Computed values

crystal, system, functional, remark, result
amorphous Si3N4 surface with 4.3 NH2 nm⁻² and 4.3 NH nm⁻², "reaction N-H* + MoCl5 → N-MoCl4* + HCl at a full inhibitor layer of dichlorodimethylsilane (bound by SiMe2Cl2 + H* → SiC2H6Cl* + HCl; 2.6 per nm²), 1.16 nm² of surface per supercell", rev-vdW-DF2//r2SCAN+rVV10, "not checked against measurements; from a constrained structure, not a true saddle; its edge-sharing tetrahedra may be unusually reactive; one patch of a glass that a learned potential made; the slab has a lower form", "transition-state energy (relative to the separated reactants) 0.44 eV; shift of the transition-state energy by the inhibitor (inhibited less uninhibited surface, each at its best site) 1.28 eV"
amorphous HfO2 with 6.7×10¹⁴ OH/cm², "reaction O-[C4H12NSi]* + Ru(EtCp)2 → O-Ru(EtCp)* + [C4H12NSi]EtCp (Ru(EtCp)2 = bis(ethylcyclopentadienyl)ruthenium) at a full inhibitor layer of bis(dimethylamino)dimethylsilane (bound by SiMe2(NMe2)2 + H* → SiC4H12N* + C2H7N; 1.7 per nm²), 1.19 nm² of surface per supercell", r2SCAN+rVV10, "not checked against measurements; from a constrained structure, not a true saddle; one patch of a glass that a learned potential made", transition-state energy (relative to the separated reactants) 4.53 eV; activation barrier (from the adsorbed state) 5.32 eV
non-crystalline SiO2, "reaction Si-O + CH3OH → Si-OCH3 + H-O of one molecule with one Si-O bond, single site chosen for a low-energy product: bond length 1.62 Å, Si under attack with 4 O neighbors, departing O with 2 Si neighbors and a bond angle of 143°", r2SCAN on r2SCAN+rVV10 geometries, "barely checked against measurements; a learned potential made the glass; probably about 0.2 eV too low, to judge by coupled cluster on molecules", transition-state energy (relative to the free gas and the empty glass) 0.95 eV; activation barrier (from the molecule's lowest state beside the bond) 1.07 eV
clean ruthenium (0001) surface, "reaction MoO2Cl2 → MoO2Cl2* (between the inhibitors) at a full inhibitor layer of trimethoxy(propyl)silane (bound by Si(nPr)(OMe)3 → SiC6H15O3* + ½ H2; 1.9 per nm²), 1.57 nm² of surface per supercell", optB88-vdW//r2SCAN+rVV10, "not checked against measurements; the inhibitors move aside, over an unknown barrier; the top may be a constrained point on the way into the layer", transition-state energy (relative to the separated reactants) -0.41 eV
bare W(110), "reaction HfCl4 → HfCl3* + Cl* at a full inhibitor layer of (dimethylamino)trimethylsilane (bound by SiMe3(NMe2) → SiC5H14N* + ½ H2; 2.0 per nm²), 1.48 nm² cell", rev-vdW-DF2//r2SCAN+rVV10, "not checked against measurements; the inhibitors move aside, over an unknown barrier; the top may be a constrained point on the way into the layer", "transition-state energy (relative to the separated reactants) 0.13 eV; shift of the transition-state energy by the inhibitor (inhibited less uninhibited surface, each at its best site) 2.75 eV"
amorphous Al2O3 with 7.2×10¹⁴ OH/cm², "reaction O-[C3H9Si]* + MoOF4 → O-MoOF3* + [C3H9Si]F at a full inhibitor layer of (dimethylamino)trimethylsilane (bound by SiMe3(NMe2) + H* → SiC3H9* + C2H7N; 2.7 per nm²), less one molecule per cell,, 1.11 nm² of surface per supercell", HSE06-D3(BJ)//r2SCAN+rVV10, not checked against measurements; an unconfirmed saddle; one patch of a glass that a learned potential made; the slab has a lower form, transition-state energy (relative to the separated reactants) -0.34 eV; activation barrier (from the adsorbed state) 1.13 eV